Computed values

Within RPBE//r2SCAN+rVV10, the reaction O(surface) + 2 HCl(g) → 2 Cl(surface) + H2O(g) on initially clean monoclinic WO3(001) with 0.9 × 10¹⁴ O atoms per cm² replaced, each by 2 Cl atoms (A = 1.08 nm² per surface cell) (remark: not checked against measurements) is found to have a mean reaction energy (from zero up to this coverage) of 0.58 eV.